At the r2SCAN with HSE06's shift level, a-La2O3-Ta2O5-PbO (molar ratio 44.6:33.9:21.4) (remark: a learned potential made the glass) shows a calculated Tauc gap of 4.47 eV and a refractive index at 633 nm of 2.112.